compound & symmetry & system & method & remark & formation energy [eV] \\
\hline
hexagonal tungsten monophosphide & P-6m2 & neutral phosphorus vacancy defect, 36-atom simulation cell, P-rich chemical potentials & SevenNet-0 (machine-learned potential) & - & 2.06 \\
monoclinic Bi1 Sb3 Se1 Te5 & Cm & neutral antimony interstitial, 30-atom supercell, referenced to the pure elements & MACE-MPA-0 (machine-learned potential) & doubtful: it includes the strain energy of another functional's geometry & 1.92 \\